Calculated properties

- BaAgAuSnSe4 [No. 5]: HSE theoretical minimum vertical gap between the valence and conduction bands 1.04 eV, theoretical band gap in the presence of spin-orbit coupling 0.95 eV, theoretical smallest same-k valence-to-conduction gap with SOC 1.03 eV
- LaCoRhGe2 [I-4m2]: r²SCAN DOS(EF) 0.57 per eV per atom
- ScSiSe3 [No. 148]: r²SCAN+rVV10 bulk modulus K 32 GPa
- YScRuIr [No. 216]: r²SCAN plasma frequency ωp 6.31 eV, r.m.s. Fermi speed 7.99 ×10⁵ m/s, ρ0λ product 10.2 ×10⁻¹⁶ Ω m²
- TaTc [No. 221]: r²SCAN plasma frequency ωp 5.41 eV, r.m.s. Fermi speed 9.20 ×10⁵ m/s, ρ0λ product 15.4 ×10⁻¹⁶ Ω m²
- La2Pt5B [I4mm]: r²SCAN Pt–B nearest-neighbor distance 2.14 Å, La–Pt nearest-neighbor distance 2.93 Å
- SrPd2CuGa4 [No. 166]: r²SCAN ρλ product along the least favorable axis 33.3 ×10⁻¹⁶ Ω m²
- BeCdSi2P4 [No. 82]: GW (G0W0 from r²SCAN) theoretical minimum vertical gap between the valence and conduction bands 2.25 eV, quasiparticle renormalization factor Z at the VBM 0.78, spectral weight of the quasiparticle peak at the CBM 0.79, theoretical band gap in the presence of spin-orbit coupling 2.23 eV, theoretical smallest same-k valence-to-conduction gap with SOC 2.23 eV